| Compound | Case | Method | Remark | Result |
|---|---|---|---|---|
| SiO2/Si0.75Ge0.25(001) strained to Si | Si atom (bonded to 3 O at 1.64 to 1.65 Å and 1 Si at 2.62 Å; 1.3 Å from the defect's centre; 3.1 Å into the amorphous SiO2 from the interface) at an O vacancy (charge 0; 3.0 Å into the amorphous SiO2 from the interface) in a stack | PBEsol ΔSCF on HSE06 geometries | atoms' shifts narrowly missed their lab check; one small model of the interface; the alloy is an ordered stand-in; a final state kept from drawing electrons into an empty level; the frozen core made Si's shifts 12% too large in test molecules | Si 2p core-level shift relative to the same atom in the defect-free structure -0.60 eV; initial-state contribution to the Si 2p core-level shift relative to the same atom without the defect -0.02 eV; screening part of the defect-induced Si 2p core-level shift (same atom, with vs. without the defect) -0.58 eV |
| SiO2(101) (α-cristobalite, 4.9 NH2/nm²) | band of the N-H stretch of NH bonded to Hf and Si (one mode per cell) at the reacting site after the step N-H* + HfCl4 → N-HfCl3* + HCl, slab model with a cell area of 1.6 nm² | HSE06-D3(BJ) | not checked against measurements; one of several forms of this termination; the product may have lower forms | IR intensity per cell from the dynamic dipole normal to the surface 0.9 km/mol |
| I in place of one Co atom 3.8 Å below the Co/Si-terminated CoSi2(110) surface | - | BEEF-vdW on rescaled rev-vdW-DF2 geometries | the same calculation in rev-vdW-DF2 missed its lab check on pure metals | substitutional defect formation energy E_f (I source: gaseous HI − ½ H2, Co sink: ferromagnetic solid Co) 5.09 eV |
| a-InGaZnO4 obtained at a quenching rate of 270 K ps⁻¹ | O atom (neighbours Ga at 1.89 Å (which has 4 O), Ga at 1.91 Å (4 O), Ga at 1.98 Å (4 O); 1.68 Å from the defect) at an O vacancy (charge +2; the missing O was bonded to 1 In and 2 Ga; nearest metals Ga at 1.6 Å, Ga at 2.1 Å, In at 2.3 Å, In at 3.3 Å and Zn at 3.6 Å) | r²SCAN | not checked against measurements; a learned potential made the glass; includes a lasting rearrangement of the glass; without the cell's charged background, about 0.2 eV higher per unit of positive charge; with the core hole its sign may differ | initial-state O 1s core-level binding energy shift relative to the O average in the defect-free film 1.04 eV; change in the atom's initial-state O 1s binding energy on introducing the defect 0.90 eV |